Computed values

formula & space group & system & functional & substitutional energy [eV] \\
\hline
tetragonal YC2 & I4/mmm & Ca substituting for Y, 1 in 8 & DFT-r2SCAN & 0.7 \\